First-principles data

r2SCAN+rVV10 gives the etch step *Ga + *OH + HF(g) + HF(g) → *Ga-F + HF(g) + H2O(g) (HF turning OH into H2O, with a second HF as the proton's relay, with its F going to Ga) on OH-covered amorphous InGaZnO4 (6.9 nm⁻²) (1.16 nm² cell) (remark: one patch of a glass that a learned potential made; the saddle covers only a later part of the step; the surface is metastable, as it has a lower form) a zero-point correction to the activation barrier (from the start of the path) of 0.02 eV and a zero-point correction to the transition-state energy (relative to the separated reactants) of 0.18 eV.

r2SCAN+rVV10 predicts that SnMe(NMe2)3 adsorbed on bare Cu(111) (coverage 0.67 per nm², intact) (remark: at best metastable, as a reacted form is lower in r2SCAN+rVV10) has a deformation energy of the surface of 0.42 eV, a deformation energy of the adsorbate of 2.44 eV, an interaction energy of the deformed adsorbate and surface of -5.38 eV and a nonlocal dispersion term of the adsorption energy of -1.11 eV.

optB88-vdW//rev-vdW-DF2 gives the decomposition SiF4* → SiF3* + F* over MnP-structured RhSi (011), Si termination, axes b < a < c (remark: not checked against measurements) a reaction energy (each species adsorbed separately) of -1.00 eV.

r2SCAN gives amorphous indium gallium oxide (In:Ga = 3:1 in atomic ratio) with interstitial hydrogen (remark: a learned potential made the glass; not checked against measurements; in r2SCAN it would probably ionise first at some sites) a standard deviation over sites of the lowest single-hop barrier (charge -1, H moves among the metals) of 0.31 eV.

CCSD(T)//ωB97X-D3(BJ) predicts that H + HfF4 → HF + HfF3 (abstraction, gas phase) (remark: the same calculation in ωB97M-V missed its lab check on activation energies; the saddle lies below the separated products; strong spin-orbit coupling is left out; its basis overbinds saddles with such heavy atoms, so the barrier is probably too low) has an activation enthalpy at 298 K (from separated reactants, doublet path) of 98.2 kJ/mol.

r2SCAN+rVV10 gives wurtzite Al0.67Sc0.33N with B on 8.33% of the cation sites ((0001) film at +3% biaxial strain, one quasi-random Al28Sc16B4N48 cell) (remark: not checked against measurements) a static permittivity perpendicular to c (at fixed strain) of 10.60 and a static permittivity along c (at fixed strain) of 18.53.

HSE06 on r2SCAN geometries gives an O atom (bonded to 4 In; 3.63 Å from the defect) at an O vacancy holding one H (charge +1; as H on metal; the missing O was bonded to 4 In; nearest metals In at 2.2 Å, In at 2.3 Å, In at 2.4 Å, In at 2.5 Å and In at 3.7 Å) in non-crystalline In-Ga oxide of metal composition In:Ga = 1:1 (remark: such values missed their lab check; a learned potential made the glass) a quadrupole coupling C_Q of ¹⁷O of 2.11 MHz.

HSE06-D3(BJ)//r2SCAN+rVV10 gives the etch step (*Ge)(*GeCl)(*Si)SiCl + H(g) → (*Ge)(*Si)SiHCl + *GeCl• (H• breaking the Si-Ge dimer bond, from the Si side) on Si0.5Ge0.5(100)-(2×1) slab with every dimer atom bonded to a single Cl (1.22 nm² cell) (remark: not checked against measurements; one random arrangement of the alloy) a reaction energy (from the separated reactants to the product) of -1.30 eV and a reaction energy (from the separated reactants to the product, at the best site found) of -1.44 eV.

PBE0-D3(BJ)//ωB97X-D3(BJ) gives the gas-phase electron–IrHCl3 collision process yielding the IrCl3⁺ fragment ion, a neutral H atom and 2 free electrons (remark: not checked against measurements; a ground state's spin is unsure) a thermochemical threshold energy at 0 K of 11.97 eV.

r2SCAN+rVV10 gives antipolar orthorhombic (Pbca) HfO2 with Si on 6.25% of the cation sites, with the dopants filling adjacent cation planes in turn, normal to the polar phase's c axis (stress-free, Hf30Si2O64 cell) (remark: not checked against measurements) a shortest edge of the pseudocubic cell of 4.985 Å, a middle edge of the pseudocubic cell of 5.043 Å and a longest edge of the pseudocubic cell of 5.233 Å.

HSE06 predicts that B_Si in 3C-carborundum [F-43m] (3C polytype, charge 0, spin 1/2, about C3v symmetry, nucleus: Si with 4 C at 1.89 Å, 3.47 Å from the atom with the most spin, mean of 3 alike) (remark: the isotropic part lacks core polarization) has an isotropic ²⁹Si hyperfine coupling a of 2.96 MHz and an axial ²⁹Si hyperfine coupling b (A∥ = a + 2b) of -0.33 MHz.

r2SCAN predicts that Li migration by the interstitial mechanism in zinc-blende GaP [F-43m] (path: the lowest for long-range travel, charge +1) (remark: not checked against measurements) has a migration barrier of 0.65 eV, a migration volume (positive if pressure raises the barrier) of 2.1 Å³, a slope of the migration barrier with tensile biaxial strain in the (001) plane of -13 meV/%, a slope of the migration barrier with tensile strain under uniaxial stress along [110] (minimum over orientations) of -17 meV/% and a slope of the migration barrier with tensile strain under uniaxial stress along [110] (maximum over orientations) of 4 meV/%.

transition-state theory on rev-vdW-DF2//r2SCAN+rVV10 predicts that the reaction HfCp(NMe2)3 → C11H22HfN3* + H* (by C-H scission; HfCp(NMe2)3 = (cyclopentadienyl)tris(dimethylamido)hafnium) at a full inhibitor layer of trimethoxy(phenyl)silane (bound by SiPh(OMe)3 → SiC9H13O3* + ½ H2; 1.3 per nm²), less one molecule per cell, on W (110), bare (1.48 nm² cell, gas at 10 Pa) (remark: not checked against measurements; a spectator ligand has slipped on or left its metal; an unconfirmed saddle; with estimated vibrations) has a log10 of the reverse rate constant in s⁻¹ (250 °C) of 2.4.

r2SCAN predicts that N-decorated asymmetric Σ75 (3 -4 0)/(2 -11 10) GB (52.2°) in fcc Ir (lowest arrangement found, 3.61 solute atoms per nm²) (remark: the solute changed the boundary's structure) has a shortest N-Ir distance of 1.85 Å, a mean Bader charge of the N solute atoms of -0.85 e and a mean Voronoi volume of the N solute atoms of 12.2 Å³.

r2SCAN+rVV10 gives a tetragonal P4mm PbTiO3(001) slab between two Ru-terminated RuAl(001) contacts held at the same potential (17 cation planes thick, ending in PbO, CsCl-type RuAl strained to fit the film, abrupt single-domain model, planes counted from the interface that the polarization points away from) (remark: not checked against measurements; the electrode is strained by up to 8.0%) a density of states at the Fermi level in cation plane 1 of 0.047 per eV per cation, a density of states at the Fermi level in cation plane 2 of 0.031 per eV per cation, a density of states at the Fermi level in cation plane 3 of 0.0022 per eV per cation, a density of states at the Fermi level in cation plane 4 of 0.00067 per eV per cation, a density of states at the Fermi level in cation plane 5 of 4.1e-05 per eV per cation and a density of states at the Fermi level in cation plane 6 of 1.5e-05 per eV per cation.

DD-PBE0 on HSE06 geometries predicts that the V_C-H_i associate in diamond (carbon) (charge 0, spin 3/2, about C3v symmetry, nucleus: H with 1 C at 1.12 Å, part of the defect, 1.95 Å from the atom with the most spin) (remark: a state with opposed spins is lower; not HSE06's ground state) has an isotropic ¹H hyperfine coupling a of 3.44 MHz, an axial ¹H hyperfine coupling b (A∥ = a + 2b) of 6.96 MHz and a net spin on the atom (in its Voronoi cell) of 0.190 electrons.